First-principles data

## chalcopyrite copper aluminium disulphide
r²SCAN+rVV10 results
computed band gap: 2.2 eV
lab value: band gap = 3.45 eV

## Ba7SiO4(BO3)3Br in P6_3mc
r²SCAN+rVV10 results
computed band gap: 5.0 eV

## La4Zn2NbVO12 in P-1
HSE results
computed band gap: 2.8 eV

## Ca5YWO7F5 in P1
HSE results
computed band gap: 5.1 eV

## Sr3HgIn8I32 in C2/m
optB86b-vdW results
computed band gap: 1.5 eV

## As6S5 in P1
HSE results
computed band gap: 2.2 eV

## Mg3AsN in Cmcm
HSE results
computed band gap: 0.0 eV

## LiCuMgSiO4 in Pc
HSE results
computed band gap: 2.9 eV

## Mn2GeO6 in Cmmm
HSE results
computed band gap: 1.9 eV

## LaNiIn4 in Cmcm
r²SCAN results
computed band gap: 0.0 eV

## IrSiP3 in Pc
DD-r²SCANH with spin-orbit coupling results
computed band gap: 1.3 eV

## CuBe2AlTe4 in I-42m
DD-r²SCANH with spin-orbit coupling results
computed band gap: 2.3 eV

## Cu16Zn8ThGe7S32 in P-42m
B3LYP results
computed band gap: 1.7 eV

## Sm2Ge2O7 in P41212
HSE results
remark: 4f levels left out
computed band gap: 5.6 eV

## CsKIn2F6 in P21/m
HSE results
computed band gap: 4.4 eV

## KZn6S6Cl in Pmn21
HSE results
computed band gap: 3.4 eV

## CaAg2SiSe4 in I222
r²SCAN+rVV10 results
computed band gap: 0.3 eV

## Ba24Ca24Mg23Si3P46 in Cm
LAK results
computed band gap: 0.4 eV

## Hg2InGaAl2S8 in P-4
HSE06+D3 results
computed band gap: 3.0 eV

## Ba2Cu2Ga in Immm
GGA-PBEsol results
computed band gap: 0.0 eV

## BaBe2(PO4)2 in P-3
r²SCAN results
computed band gap: 6.2 eV

## NbN in P-62m
GGA-PBEsol results
computed band gap: 0.0 eV
lab value: NbN (δ, cubic, Fm-3m): band gap = 0 eV (a metal, no gap)

## LiZn4AuSi4F30 in P1
HSE results
computed band gap: 3.6 eV

## AgNb2Se4 in Cmcm
HSE results
computed band gap: 0.3 eV